First-principles data

crystal	space group	system	functional	remark	result
aqueous Hf(OH)3-OHf(OH)3 + F⁻ reaction (Hf–O cleavage, HfO2 cluster model)	-	3 extra explicit H2O, [etchant] = 1 M, incoming ligand coordinates to the metal first	ωB97M-V/SMD//B3LYP-D4	this method missed its lab check; the metal has fewer neighbors than in many solids, so may react far more easily than its film; the metal may hold too few waters; ωB97M-V's barriers on metals are below measured ones; forms with a further bridge, which can be much lower, were left out	largest free energy barrier at 25 °C measured from the reactants or any preceding minimum 53.2 kJ mol⁻¹; log10 of the per-bond transition state theory rate in s⁻¹ at 25 °C in 1 M etchant 3.5
zincblende GeSi	-	I-for-Ge substitution (IGe), using elemental reference phases for the atomic chemical potentials	r2SCAN with HSE06 band edges	not checked against measurements	formation energy ΔEf with the Fermi level at the center of the bandgap 4.08 eV; most stable charge state with the Fermi level at midgap 1 e
a-LaAlO3	-	reaction La-O + H2O → La-OH + H-O of one molecule with one La-O bond, at a representative 2.67 Å La–O bond, with the attacked La coordinated by 7 O, and the leaving O by 1 Al and 3 La at 100°, 102° and 103° to that bond	rev-vdW-DF2 on r2SCAN+rVV10 geometries	the same calculation in r2SCAN+rVV10 missed its lab check on reaction energies; a learned potential made the glass; other bonds change too; the search is unsure in glasses with a metal; the molecule falls apart with no barrier; includes a lasting rearrangement of the glass	reaction energy relative to the gas-phase molecule and the pristine glass (negative = exothermic) -0.23 eV
Si–Sn bond cleavage in SiH3-SnH3 (a cluster model of SiGeSn) by HF in aqueous solution	-	3 additional explicit water molecules, 1 M etchant, associative mechanism	LC-ωPBE-D3(BJ)/SMD//B3LYP-D4	this method missed its lab check; the change with temperature is unreliable; rough, as its top isn't a saddle	log10 of the per-bond transition state theory rate in s⁻¹ at 80 °C in 1 M etchant -3.2
MoSi2	I4/mmm	C11b structure, under a constant hydrostatic pressure of 8 GPa, in tension along [100], other stresses relaxed, stress and strain counted from the hydrostatic state	r²SCAN	past the first instability in r2SCAN	interatomic distance for the most elongated Si–Si neighbor pair under 15% tensile strain 2.710 Å; interatomic distance for the most elongated Si–Si neighbor pair under 16% tensile strain 2.718 Å; interatomic distance for the most elongated Si–Si neighbor pair under 17.5% tensile strain 2.730 Å; interatomic distance for the most elongated Si–Si neighbor pair under 20% tensile strain 2.745 Å
Si(100)-(2×1), with one H on each dimer atom	-	(1,3-cyclohexadiene)(p-cymene)ruthenium adsorbed, 1.18 nm² cell	rev-vdW-DF2//r2SCAN+rVV10	not checked against measurements; crowded by its periodic images	energy of molecular adsorption, with negative values meaning bound -0.74 eV
SrTiO3 in the perovskite structure with 1 H_i and 1 Ti-site Al per 4 f.u.	-	0 K clamped monodomain response, lowest-energy atomic arrangement found, zero-stress geometry in P1, axes apc ≤ bpc ≤ cpc	GGA-PBEsol	the same calculation in r2SCAN+rVV10 missed its lab check; the cell is polar, so this may be a frozen ferroelectric's response; omits the quantum motion that keeps real SrTiO3 non-polar	minimum principal static relative permittivity 47.2; middle eigenvalue of the static dielectric tensor 63.7; maximum principal static relative permittivity 186
amorphous indium-zinc oxide (1:1 In:Zn)	-	In atom (bonded to 6 O at 2.11 to 2.35 Å), defect-free, melt-quenched sample 4	HSE06 on r2SCAN geometries	such values missed their lab check, which had only other elements; a learned potential made the glass	¹¹⁵In quadrupolar coupling constant C_Q -134 MHz
amorphous In-Ga oxide (In:Ga = 3:1)	-	In atom (with a share of the trapped electrons; neighbours O at 2.06, 2.13, 2.23 and 2.27 Å; nearest metal In at 2.71 Å; 2.03 Å from the defect) at an O vacancy holding one H (charge -1; as H on metal; the missing O was bonded to 2 In and 1 Ga; nearest metals In at 2.0 Å, In at 2.0 Å, In at 3.4 Å, In at 3.4 Å and In at 3.5 Å)	HSE06 ΔSCF on r2SCAN geometries	not checked against measurements; a learned potential made the glass; metals trap two of the electrons, and in HSE06 such forms are almost never as stable as charge +1; without the cell's charged background, about 0.2 eV higher per unit of positive charge	In 3d core-level binding energy shift relative to the In average in the defect-free film -0.27 eV
rutile cell of 8 TiO2 formula units with 1 Ti replaced with Al and 1 H inserted interstitially	-	most stable configuration found, (101)-oriented film pseudomorphic on IrO2, P1 symmetry, axes of the ideal rutile cell	r2SCAN+rVV10	this method missed its lab check; for one orientation of the dopants; the cell is polar, so this may be a frozen ferroelectric's response; r2SCAN+rVV10 missed a lab check of how strain shifts anatase's soft mode; undoped rutile TiO2 comes out much too soft	polar soft-mode frequency ωSM along a 54 cm-1; soft phonon frequency for polarization along b 54 cm-1; c-axis soft-mode frequency 109 cm-1; fractional soft-mode contribution to ε_ion along a 0.29; b-axis soft-mode contribution normalized to the b-axis ionic dielectric constant 0.22; fraction of the c-axis ionic permittivity due to the soft mode 0.21
aqueous cleavage of the Si-O bond of Si(SiH3)3-OH (a cluster model of silicon) by HF with H3O⁺	-	direct mechanism with no adduct intermediate, 3 additional explicit waters, preformed etchant complex at 1 mol/L	ωB97M-V/C-PCM//B3LYP-D4	this method missed its lab check	G_rel of the reactant complex (RC) at 25 °C, with the infinitely separated reactants set to zero 28.5 kJ mol⁻¹; transition-state free energy at 25 °C for silicon–fluorine bond formation, silicon–oxygen bond cleavage and 3 hydrogen transfers, referenced to infinitely separated reactants 48.6 kJ mol⁻¹; free energy of the product complex with respect to the isolated reactants at 25 °C 3.2 kJ mol⁻¹
interstitial N at the coincidence interface of Si-terminated CoSi2(111) with bcc Ta(110)	-	one solute per 1.22 nm² of interface, lattice-matched at 5:8 surface cells with a 24.7° twist, mismatch strain of 0.5% and -1.5% taken up by Ta	GGA-PBEsol	not checked against measurements; an idealized interface, with no sites tried inside the Ta	E_seg,min (bulk interstitial reference in CoSi2, negative = bound) -3.78 eV
rutile TiO2 with 2 Al for Ti and 1 O vacancy in 16 formula units	-	lowest arrangement found, (100) film clamped to the lattice of RuO2, space group P1, the ideal rutile cell's axes, single domain at 0 K and fixed strain	LDA	the same calculation in r2SCAN+rVV10 missed its lab check; the rutile cell can't hold a distortion that may lower it; the cell is polar, so this may be a frozen ferroelectric's response; r2SCAN+rVV10 missed a lab check of how strain shifts anatase's soft mode; undoped rutile TiO2 comes out much too soft	induced OOP polarization at 1 MV/cm (dielectrically softer sense) 6.20 μC cm⁻²; stored energy density at an out-of-plane field of 1 MV/cm in the softer direction 3.08 J/cm³
gas-phase DI channel e⁻ + SiH3(NSi2H6) → 2e⁻ + SiH2(NSi2H6)⁺ + H	-	-	PBE0-D3(BJ)//ωB97X-D3(BJ)	not checked against measurements	thermochemical onset at 0 K 10.37 eV
Si–Si bond breaking by HF attack on Si(SiH3)2(OH)-SiH3 in water (cluster model for Si)	-	1 further explicit water, etchant at 1 mol/L, associative path	ωB97M-V/C-PCM//B3LYP-D4	this method missed its lab check; a lower path may exist	largest free energy barrier at 25 °C measured from the reactants or any preceding minimum 162.6 kJ mol⁻¹; log10 of the per-bond transition state theory rate in s⁻¹ at 25 °C in 1 M etchant -15.7
wurtzite GaN	P63mc	P on N's site next to P on N's site, charge +2, atom: Ga with 2 N at 1.85 Å, 2 P at 2.26 Å and 1 Ga at 2.71 Å, 2.3 Å from the defect	r2SCAN ΔSCF	such values missed their lab check, which had only other elements	Ga 2p core-level shift relative to the perfect crystal 1.30 eV; Ga 2p initial-state CLS vs. defect-free bulk 1.88 eV; final-state contribution to the Ga 2p core-level shift relative to the perfect crystal -0.58 eV